- SnSiS2Se2 (C2): r²SCAN0 theoretical lowest direct bandgap 3.776 eV
- wurtzite gallium nitride: GGA-PBEsol lattice thermal conductivity (κ_xx + κ_yy + κ_zz)/3 at room temperature 223.9 W/m·K, phonon thermal conductivity perpendicular to the c-axis at room temperature 221.9 W/m·K, c-axis lattice thermal conductivity at room temperature 227.8 W/m·K, mean phonon thermal conductivity κ_ph at room temperature, excluding phonon-isotope scattering 304.8 W/m·K; vs experimental value: thermal conductivity 2 W/(cm K) (approximate), thermal conductivity 2 W/(cm K) (single crystal, 1e+18 carriers per cm³, in the basal plane, 298 K, n-type, laser flash), thermal conductivity 225 W/(m K) (wurtzite, along c, low defect density, natural isotopes)